compound; space group; method; remark; formation energy [eV/atom]; measured
ordered HgAl0.5Ga1.5Se2Te2; C2, no. 5; GAM; doubtful: it includes the strain energy of another functional's geometry; -0.25; -
Sc3Pt2Sn3; P-62m, no. 189; r²SCAN+SOC; doubtful: it includes the strain energy of another functional's geometry; -0.96; -
La2Ni2In; P4/mbm, no. 127; r²SCAN; -; -0.46; -
iron digermanide (FeGe2); I4/mcm, no. 140; GGA-PBEsol; -; -0.16; -
LuPd2Si; Pnma; r²SCAN+D3(BJ)-ATM; doubtful: it includes the strain energy of another functional's geometry; -1.01; -
SrHg2InBi; C2/m, no. 12; r²SCAN+rVV10; doubtful: it includes the strain energy of another functional's geometry; -0.41; -
Rb2ScAlF4Cl4; I4/mmm, no. 139; SCAN+rVV10; -; -3.09; -
Sc4Ag2CuAl; R-3m, no. 166; PET-OMat-S (machine-learned potential); -; -0.32; -
CaRh2Ge2; P4/nmm, no. 129; PET-OMat-S (machine-learned potential); -; -0.73; -
NbWMoSe6; Cm; rev-vdW-DF2; doubtful: it includes the strain energy of another functional's geometry; -0.70; -
cubic dipotassium hexabromorhenate; -; r²SCAN; not the ground state; -1.32; formation enthalpy = -1036 kJ/mol, or -1.193 eV/atom (single crystal, 298 K)
DySBr; Pmmn, no. 59; rVV10; -; -2.15; -
BaPb2Br3I3; P-6, no. 174; LDA; doubtful: it includes the strain energy of another functional's geometry; -1.50; -
Ta2W3Si10; C2/m; WC; doubtful: it includes the strain energy of another functional's geometry; -0.43; -
CaMgP2Se6; R3, no. 146; MACE-MPA-0+D3(BJ) (machine-learned potential); -; -0.77; -
Ag4Cu; Cmcm, no. 63; GGA-PBEsol; -; 0.06; -
ordered Ga0.5Al0.5As0.125Sb0.875; Cm, no. 8; r²SCAN; -; -0.27; -
CsZnBr3; C2/m, no. 12; GGA-PBEsol; -; -1.43; -
Ta3WMo2; Cmmm; PET-OMAD-S (machine-learned potential); -; -0.08; -
CuAgIrBr6; R3, no. 146; rVV10; -; -0.55; -
Li2NbF6; P-31m, no. 162; PET-MAD-S 1.6 (machine-learned potential); -; -3.23; -
Ta2PdAl3; P6_3/mmc, no. 194; MS-PBEl; doubtful: it includes the strain energy of another functional's geometry; -0.55; -
SnAgAuInBi; P3m1, no. 156; PET-MAD-S 1.6 (machine-learned potential); -; 0.10; -
Hf5RuRh4; P4/mmm, no. 123; GAM; doubtful: it includes the strain energy of another functional's geometry; -0.76; -